{"formula": "rhombohedral lanthanum aluminate", "case": "complex of substitutional Mg on the Al site and substitutional Sr on the La site", "xc": "HSE06", "remark": "a level of Mg_Al–Sr_La may be missing", "binding energy Eb ((Mg_Al-Sr_La)^2- from Mg_Al^1- + Sr_La^1-, isolated defects minus complex) [eV]": -0.13}